Mg$_2$SCl$_2$ (P$\bar{3}$m1) was studied in r2SCAN+rVV10, where its shear modulus equals 20 GPa and its Young's modulus equals 50 GPa.